DFT results

compound  symmetry  system  method  remark  workfunction [eV]
monoclinic SrY2Ni4Ga2(010) surface  #12  film 8.1 angstroms in thickness  r2SCAN  -  3.36
hexagonal W2Fe3Si(10-10) surface  #194  film 12.2 angstroms in thickness  HSE06  doubtful  4.54
tetragonal NbPd4(100) surface  #87  film 12.5 angstroms in thickness  r2SCAN+rVV10  -  4.48
tetragonal Ag8In(100) surface  #139  film 13.0 angstroms in thickness  vdW-DF2  -  4.27
Ag8Cu  -  (001)-oriented film, slab thickness ca. 11 Å, Miller indices {311} referred to the underlying cubic lattice  AM05  -  4.07
orthorhombic Ca2PtAu(010) surface  #38  film 5.8 angstroms in thickness  r2SCAN+SOC  -  3.06
CeCu2Si2  -  (100)-oriented film, around 8 angstroms thick, outermost cerium swapped out for lanthanum  LDA+U  -  4.03
tetragonal TiNi2Al5(100) surface  #139  film 7.8 angstroms in thickness  r2SCAN+rVV10  -  4.60
LaYCu2Si2  -  (11-20)-oriented film, film thickness ~8 Å, plane indexed on the ordered lattice, Ni replacing the outermost Cu atoms  HSE06  -  3.52
trigonal La3BiS2(11-20) surface  #164  film 6.4 angstroms in thickness  HSE06  -  2.85
orthorhombic Y2Cu2Ga(110) surface  #65  film 11.6 angstroms in thickness  vdW-DF  -  2.46
NiAs-type cobalt monoantimonide(11-20) surface  -  film 3.8 angstroms in thickness  HSE06  doubtful  4.25